{"formula": "tetragonal BaOs₂Si₂", "sg": "I4/mmm", "xc": "r2SCAN", "ρ [g/cm³]": 9.30, "crystal binding energy relative to isolated atoms [eV/atom]": 5.99, "DOS at EF [per eV per atom]": 0.385}
{"formula": "LaIrAgGe2", "sg": "P4/nmm", "xc": "r2SCAN", "ρ [g/cm³]": 9.69, "ΔE vs. competing phases [meV/atom]": 9, "crystal binding energy relative to isolated atoms [eV/atom]": 5.04, "DOS at EF [per eV per atom]": 0.47}